First-principles data

Within r2SCAN, a (20-1) slab of VOsNa$_{2}$O$_{6}$ in #12 is found to have a surface energy of 0.96 J/m2.
A (110) slab of Co$_{3}$Mn in #225 was studied in r2SCAN, where its surface energy equals 2.28 J/m2.
Within r²SCAN+rVV10, a (10-11) slab of Sn$_{4}$GaSb in #186 is found to have a surface energy of 0.73 J/m2.
The (001) surface of InSn2Sb in I-42d was studied in r²SCAN+rVV10, where its surface energy equals 0.58 J/m2.
A (21-30) slab of WC-type VN was studied in r2SCAN, where its surface energy equals 3.62 J/m2.
The (111) surface of InGaGeTe in Pmma was studied in r²SCAN+rVV10, where its surface energy equals 0.60 J/m2.
Within r²SCAN+rVV10, a (02-21) slab of SnCuCl$_{3}$ in #167 is found to have a surface energy of 0.23 J/m2.
The (101) surface of HgCdSe2 in I-42d was studied in r²SCAN+rVV10, where its surface energy equals 0.46 J/m2.
Within r2SCAN, a (10-11) slab of Fe$_{6}$Mn in #187 is found to have a surface energy of 2.04 J/m2.
A (332) slab of TcSnO$_{4}$ in #109 was studied in r2SCAN, where its surface energy equals 1.68 J/m2.
Within r2SCAN, a (100) slab of Pb$_{4}$PdCs$_{3}$ in #59 is found to have a surface energy of 0.24 J/m2.
A (112) slab of LiNa$_{5}$B$_{6}$O$_{12}$ in #1 was studied in r2SCAN (remark: perhaps lowered by a distortion), where its surface energy equals 0.64 J/m2.
A (10-10) slab of HgNaAs in #189 was studied in r²SCAN+rVV10, where its surface energy equals 0.53 J/m2.
Within r²SCAN+rVV10, a (132) slab of WMgNa$_{4}$O$_{6}$ in #15 is found to have a surface energy of 0.96 J/m2.
The (001) surface of Ti4FeCoPd3Sn4 in P42mc was studied in r2SCAN, where its surface energy equals 1.44 J/m2.
Within r²SCAN+rVV10, the (0001) surface plane of Rb2KI2 (rubidium potassium iodide) in P3m1 is found to have a surface energy of 0.15 J/m2.
Within r2SCAN, a (10-11) slab of W$_{16}$Ti$_{12}$C$_{19}$ in #160 is found to have a surface energy of 2.94 J/m2.
Within r2SCAN, the (210) surface of Fe4Ir in I4/m is found to have a surface energy of 2.63 J/m2.
A (100) slab of TiMn$_{2}$Si in #139 was studied in r2SCAN, where its surface energy equals 2.01 J/m2.
Within r²SCAN+rVV10, a (102) slab of Fe$_{8}$NbZr$_{3}$ in #115 is found to have a surface energy of 2.77 J/m2.
The (100) surface of BeInAl2SiN5 in P21 was studied in r2SCAN, where its surface energy equals 1.85 J/m2.
Within r2SCAN, a (121) slab of Cr$_{2}$CdSeS$_{3}$ in #44 (remark: may be polar) is found to have a surface energy of 0.80 J/m2.
Within r2SCAN, a (10-2) slab of NaK$_{2}$SbCl$_{6}$ in #14 is found to have a surface energy of 0.23 J/m2.
A (101) slab of C$_{18}$H$_{16}$N$_{4}$S$_{2}$ in #14 was studied in r²SCAN+rVV10, where its surface energy equals 0.12 J/m2.
Within r²SCAN+rVV10, a (010) slab of GaZn$_{2}$AgS$_{4}$ in #31 is found to have a surface energy of 0.57 J/m2.
Within r2SCAN, a (10-12) slab of TiP-type HfAs is found to have a surface energy of 1.41 J/m2.
A (001) slab of CoLu in #141 was studied in r2SCAN, where its surface energy equals 1.43 J/m2.
A (213) slab of CuNiMn$_{2}$ in #139 was studied in r2SCAN, where its surface energy equals 2.02 J/m2.
The (011) surface of Sm2CrNiSi4 in Pmmn was studied in r2SCAN, where its surface energy equals 1.49 J/m2.
Within r2SCAN, a (11-20) slab of Cs$_{4}$CNI$_{3}$ in #160 is found to have a surface energy of 0.16 J/m2.
A (023) slab of anosovite-type Ta$_{3}$N$_{5}$ was studied in r2SCAN, where its surface energy equals 1.29 J/m2.
Within r2SCAN, a (101) slab of Os$_{2}$MgO$_{6}$ in #34 (remark: may be polar) is found to have a surface energy of 1.03 J/m2.